Computed values

[PBEsol] CoSiTi (space group P4/nmm) (remark: without LO-TO splitting): maximum zone-center phonon frequency (no LO-TO splitting) = 430 cm-1
[r2SCAN+D3(BJ)] Nb2S (space group P4/nmm), +1% uniaxial strain along [110] (remark: without LO-TO splitting): maximum zone-center phonon frequency (no LO-TO splitting) = 322 cm-1
[HSE06] Ta3In3Al2 (space group P-62m): atomic volume = 18.6 Å³/atom
[r²SCAN] Cu₄MgNb (space group F4̄3m): atomic volume = 13.7 Å³/atom
[SevenNet-0 (machine-learned potential)] Al₂Cr₃Fe₂Re (space group Fmmm): G_VRH = 82.97 GPa, Hill-averaged Young's modulus = 213.9 GPa, highest zone-center phonon frequency of the computed cell = 343.6 cm-1, isotropic Poisson ratio (VRH) = 0.289, polycrystalline P-wave velocity = 5.684 km/s, transverse acoustic velocity v_T in polycrystalline form = 3.096 km/s
[PET-OMat-S (machine-learned potential)] Nb2Pt (space group I4/mcm): lowest q = 0 optical phonon frequency ν_opt (minus sign if imaginary) = 83.21 cm-1
[r²SCAN] AlZr₂ (space group P6₃/mmc), constrained to the Ti₂Al lattice: average DOS within approximately ±0.2 eV of the Fermi level = 0.689 states/eV per atom
[MACE-MPA-0 (machine-learned potential)] Pd6Cu2AuZn3 (space group Cmmm): bulk modulus = 140 GPa
[r2SCAN+rVV10+SOC] AlB₂Ga₂Sb₅ (space group R3m): formation energy per atom = 0.16 eV/atom
[r²SCAN] ordered In₁.₅Al₀.₅NSb (space group Pmm2): formation energy per atom = 0.01 eV/atom
[r²SCAN] Ca₂MgS₃ (space group P3̄m1): elastic stiffness coefficient c13 = 39.47 GPa, elastic stiffness coefficient c33 = 124.2 GPa, elastic stiffness coefficient c44 = 47.94 GPa, isotropic Poisson ratio (VRH) = 0.233, polycrystalline P-wave velocity = 6.908 km/s, transverse acoustic velocity v_T in polycrystalline form = 4.076 km/s
[WC] NiAs-type baria (space group P6₃/mmc), initial space group P63/mmc (remark: doubtful: it includes the strain energy of another functional's geometry): energy difference ΔE vs. the rock salt (B1) structure = 3.62 meV per atom
[r²SCAN] Pd2CuIn (space group P4/mmm) (remark: without LO-TO splitting): maximum zone-center phonon frequency (no LO-TO splitting) = 205 cm-1
[SCAN+rVV10] BeBr₄Cu₂ (space group I4̄2m): electron effective mass m* = 0.28 m_e
[LC-ωPBE] full-Heusler AlFe₂Nb, -2% isotropic strain within the (110) plane: theoretical electronic band gap = 5.38 eV
[r2SCAN+rVV10] Au₂CdF₈ (space group C2/m), constrained to the MgAu₂F₈ lattice (remark: without LO-TO splitting): maximum zone-center phonon frequency (no LO-TO splitting) = 637 cm-1
[mBEEF] Cd₃SnTe₄ (space group I4̄2m): electron effective mass m* = 0.28 m_e
[r2SCAN-L] BaSrF2 (space group R-3m): atomic volume = 28.1 Å³/atom
[r2SCAN+D3(BJ)] BrI₂Lu (space group P2₁/m): lowest q = 0 optical phonon frequency ν_opt (minus sign if imaginary) = 30.15 cm-1
[HSE06] SnHfO3 (space group R3m), started as R3c: theoretical electronic band gap = 3.74 eV
[r²SCAN] AgCu₂Zn (space group P4/mmm): atomic volume = 13.4 Å³/atom
[LDA] Ag₂AuRbS₂ (space group C2/m) (remark: doubtful: it includes the strain energy of another functional's geometry): formation energy per atom = -0.41 eV/atom
[HSE03] CGeSn₆ (space group P3m1), (0001)-plane biaxial strain: +2.4%, cell clamped out of plane: theoretical electronic band gap = 0.00 eV
[PBEsol] AlPd₂V (space group Fm3̄m) (remark: not the ground state): lowest q = 0 optical phonon frequency ν_opt (minus sign if imaginary) = 106.7 cm-1